According to r2SCAN+rVV10, Cs2TlAsCl6 (P21/c) has a formation energy per atom of -1.57 eV per atom.
At the r2SCAN level, Sr2AuSn6 (Amm2) shows a formation energy per atom of -0.42 eV per atom.
According to r2SCAN, K2CrPuS4 (P2/m) has a formation energy per atom of -1.55 eV per atom.
According to r2SCAN, ordered In1.5Ga4.5Sn (Immm) has a formation energy per atom of 0.11 eV per atom.
At the r2SCAN level, CrMnFe2 (Immm) shows a formation energy per atom of 0.05 eV per atom.
At the r2SCAN level, RhIr (P4/mmm) shows a formation energy per atom of -0.01 eV per atom.
At the r2SCAN+rVV10 level, HgHfSe2 (R-3m) shows a formation energy per atom of -1.11 eV per atom.
According to r2SCAN, Cu2ZnHfS4 (I-42m) has a formation energy per atom of -0.94 eV per atom.
At the r2SCAN level, LaMnOTe2 (C2/m) shows a formation energy per atom of -1.83 eV per atom.
According to r2SCAN, YRh3 (P6_3/mmc) has a formation energy per atom of -0.60 eV per atom.
At the r2SCAN level, Au3GaSn (C2/m) shows a formation energy per atom of -0.10 eV per atom.
At the r2SCAN level, Fe2TaSn (Fm-3m) shows a formation energy per atom of -0.01 eV per atom.
At the r2SCAN level, CaPtO3 (R-3) shows a formation energy per atom of -1.72 eV per atom.
According to r2SCAN, Ba5PdAu4 (P4/mmm) has a formation energy per atom of -0.72 eV per atom.
According to r2SCAN, Ca2Ni4Ga3Ge (P-4m2) has a formation energy per atom of -0.46 eV per atom.
According to r2SCAN+U, NaTl2PuI6 (R3) has a formation energy per atom of -1.19 eV per atom.
According to r2SCAN+U+rVV10, Na3Li3CrBr8 (C2/m) has a formation energy per atom of -1.59 eV per atom.
At the r2SCAN+rVV10 level, C11H7Cl2NS (P21) shows a formation energy per atom of 0.01 eV per atom.
According to r2SCAN, CrNi3As4 (P2/m) has a formation energy per atom of -0.28 eV per atom.
According to r2SCAN, LaFe2SiC (Cmcm) has a formation energy per atom of -0.29 eV per atom.
According to r2SCAN, ZrMnPt6 (P4/mmm) has a formation energy per atom of -0.83 eV per atom.
According to r2SCAN, SrPd5Si3 (Cmcm) has a formation energy per atom of -0.73 eV per atom.
According to r2SCAN, Cs4RhO5 (I4) has a formation energy per atom of -1.21 eV per atom.
At the r2SCAN level, LaZr2Fe9 (R-3m) shows a formation energy per atom of -0.05 eV per atom.
According to r2SCAN, cuspidine-type Sr4Si2O7F2 has a formation energy per atom of -3.48 eV per atom.
At the r2SCAN level, Ta3AlB4 (Pmmm) shows a formation energy per atom of -0.63 eV per atom.
At the r2SCAN level, NiRuAl2 (P4/mmm) shows a formation energy per atom of -0.74 eV per atom.
At the r2SCAN level, CaCu2GeSe4 (I-42m) shows a formation energy per atom of -0.72 eV per atom.
According to r2SCAN, ordered Hf0.5Zr0.5In (P4/mmm) has a formation energy per atom of -0.34 eV per atom.
According to r2SCAN, Pd6Pt2Al (C2/m) has a formation energy per atom of -0.29 eV per atom.
At the r2SCAN+U level, Sc2Cr2O7 (C2/m) shows a formation energy per atom of -2.86 eV per atom.
According to r2SCAN, Pd3PtBi4 (Cm) has a formation energy per atom of -0.24 eV per atom.